Simulation summary

crystal; symmetry; theory; volume per atom [Å^3/atom]
ordered LaGe0.25Si0.75; Cm; r²SCAN; 26.1
intermetallic La2Rh4CuGa3; P-4m2; r²SCAN; 18.5